First-principles data

| Crystal | Symmetry | Functional | Remark | Energy of mixing from Pd and Pt in the Fm-3m structure [meV/atom] |
|---|---|---|---|---|
| L10 PdPt | P4/mmm | PBEsol | doubtful | -32.79 |
| L12 Pd3Pt | - | PBE | - | -17.27 |